orthorhombic Ge1 Hf1 O4 (space group C2221) by r²SCAN → E_form -2.59 eV/atom
orthorhombic C2 N2 Nb1 W3 (space group Pmm2) by PET-OMat-S (machine-learned potential) → E_form -0.35 eV/atom
orthorhombic Cu1 La2 Os1 Si6 (space group Amm2) by HSE06 → E_form -0.59 eV/atom
tetragonal Co3 Ni2 Rh1 (space group P4/mmm) by r²SCAN → E_form 0.02 eV/atom
YAlPAs (space group P3m1) by WC → E_form -0.67 eV/atom
hexagonal Ba1 Cd1 Ga1 (space group P63/mmc) by r²SCAN → E_form -0.39 eV/atom
orthorhombic Ba2 Mg1 P2 (space group Cmc21) by LDA (remark: doubtful: it includes the strain energy of another functional's geometry) → E_form -1.04 eV/atom
MoV2N (space group C2/m) by mBEEF (remark: doubtful: it includes the strain energy of another functional's geometry) → E_form -0.60 eV/atom
trigonal Ru1 Ta1 W4 (space group P-3m1) by LAK → E_form -0.01 eV/atom
tetragonal Cd1 Mg2 S4 Zn1 (space group P-4m2) by TM → E_form -1.07 eV/atom
trigonal Cr1 S6 V2 (space group P-31m) by r²SCAN (remark: doubtful: it includes the strain energy of another functional's geometry) → E_form -0.95 eV/atom
orthorhombic Ba1 Hg1 P2 Sr1 (space group Cmc21) by r²SCAN → E_form -1.03 eV/atom
MgSiO3 post-perovskite (space group Cmcm) by r2SCAN+D3(BJ) → E_form -2.94 eV/atom; vs lab value: MgSiO3 (enstatite, Pbca): formation enthalpy -1547.8 kJ/mol (298 K)
orthorhombic Ag1 C4 N4 Ni1 (space group Cmcm) by r2SCAN+rVV10 → E_form 0.50 eV/atom
Sc6Ni2PdZn3 (space group Cmmm) by r²SCAN → E_form -0.52 eV/atom
orthorhombic As1 Bi4 Ga3 In2 (space group Imm2) by LDA (remark: doubtful: it includes the strain energy of another functional's geometry) → E_form 0.00 eV/atom